Calculated properties

formula & symmetry & case & method & remark & result \\
\hline
Ti2Os3Al & P-3m1 & - & DFT (r2SCAN) & - & ΔEf -0.72 eV atom⁻¹ \\
La2SbS5 & Aea2 & - & hybrid DFT (HSE06) & - & computed energy band gap 2.18 eV \\
CuN₂AsF₆ & P2₁2₁2₁, orthorhombic & without spin polarization & r2SCAN+rVV10 & - & ΔEf -1.68 eV atom⁻¹ \\
Y₃SbO₆ & I2₁3, cubic & calcium substitutional on yttrium & derived from HSE06, and from the study of a defect (r2SCAN, against HSE06's band edges) & - & energy separation between the dopant's acceptor level and the closer band edge 1.52 eV \\
Zr16InC8Te7 & P-6m2 & - & DFT (r2SCAN) & - & modulus of rigidity (G) 94 GPa; Young's modulus E 230 GPa \\
Hf₁₂Ba₅N₁₈ & P3̄1m, trigonal & - & r2SCAN, harmonic & - & frequency of the lowest-lying optic mode at the Brillouin-zone centre (r²SCAN, imaginary taken as negative) 41 cm⁻¹; r2SCAN frequency of the highest-lying Γ phonon before the LO-TO correction 613 cm⁻¹; r2SCAN minimum phonon frequency ω_min over cell-doubling modes (< 0 if imaginary) 21 cm⁻¹; softest unstable phonon frequency calculated with the r2SCAN functional (negative, or 0 if there is none) 0 cm⁻¹; maximum phonon frequency (r2SCAN) 644 cm⁻¹; phonon DOS centroid (r2SCAN) 313 cm⁻¹ \\
Ni2SiO4 & Fd-3m & - & B3LYP & - & computed energy band gap 4.72 eV \\
KNi2GaO6 & P-31m & Co on Ni's site & r2SCAN, against HSE06's band edges & - & donor ionization energy 2.17 eV; EA − EV 2.36 eV; deepest defect level measured from the nearest band edge 0.97 eV; photon energy at the acceptor emission maximum 2.15 eV; classical barrier for nonradiative carrier capture 39.02 eV \\
orthorhombic perovskite CoYO₃ & - & - & r2SCAN+U & - & V/N 10.2 A^3/atom \\
Hf6N2Te & C2221 & - & DFT (r2SCAN) & - & V/N 17.6 A^3/atom \\
ordered Sn₀.₂₅Ge₀.₇₅Se₂O₆ & P2₁/c, monoclinic & arsenic substitutional on selenium & r2SCAN+rVV10, against HSE06's band edges & - & deepest defect level measured from the nearest band edge 2.48 eV; EA − EV 2.62 eV \\
rocksaline WMgN₂ & - & - & hybrid DFT (HSE06) & - & computed energy band gap 1.59 eV \\
SrY2Ga2O5S2 & I4/mmm & - & r2SCAN+rVV10 & - & bulk modulus B 144 GPa \\
Zr₂HfO₆ & Pca2₁, orthorhombic & - & DFT (r2SCAN) & - & modulus of rigidity (G) 111 GPa; Young's modulus E 282 GPa \\
Mo₃NbB₅ & Cmcm, orthorhombic & - & revTPSS & - & V/N 9.8 A^3/atom \\
Ga₃Ru₂Mn & P4/nmm, tetragonal & - & DFT (r2SCAN) & - & modulus of rigidity (G) 76 GPa; Young's modulus E 198 GPa \\
Y₂Se₃ & Fddd, orthorhombic & (001) facet & learned potential, on a structure that it relaxed and DFT didn't & - & O adsorption energy from a machine-learned potential (geometry optimized with that potential, not DFT) 0.82 eV; S adsorption energy from a machine-learned potential (geometry optimized with that potential, not DFT) 0.17 eV; ΔE_O* − ΔE_S* (ML potential, geometry relaxed by the same potential and not by DFT) 0.66 eV \\
Mg16Si7PoO32 & P-43m & - & r2SCAN0 & - & V/N 9.6 A^3/atom \\
ReNb₇Ta₇RhO₄₀ & Cm, monoclinic & - & r2SCANh & - & computed band gap with SOC 2.57 eV; ρ_calc 4.77 g/cc; formation energy with respect to competing phases 86 meV atom⁻¹ \\
TaCu₂AgSe₄ & P4̄2m, tetragonal & - & DFT (r2SCAN) & - & ΔEf -0.57 eV atom⁻¹ \\
Ca₃NTe & Pm3̄m, cubic & - & DFT (r2SCAN) & the magnetic order is undecided & total magnetic moment per atom 0.05 μB/atom \\
CsAlO₄Te & Pna2₁, orthorhombic & - & DFT (r2SCAN) & - & bulk modulus B 13 GPa \\
ZnGeO₃ ilmenite & - & - & the study of doping limits (r2SCAN, against HSE06's band edges) & - & Fermi-level limit for hole doping, measured upward from the top of the valence band 1.82 eV; n-type doping limit below the conduction band minimum 0.15 eV \\
Mg3Pd13Si2 & P4/mmm & - & DFT (r2SCAN) & - & ρ_calc 9.14 g/cc; formation energy with respect to competing phases 3 meV atom⁻¹; cohesive energy per atom 4.33 eV atom⁻¹; DOS at EF 0.53 per eV per atom \\